Simulation summary

Q: What does SOGGA11 give for CsNa2SbS4 [I-42m]?
A: The mean electronic dielectric constant ε_∞ is 3.387, the n_∞ (orientational average) is 1.841 and the birefringence (n_e − n_o) is 0.000.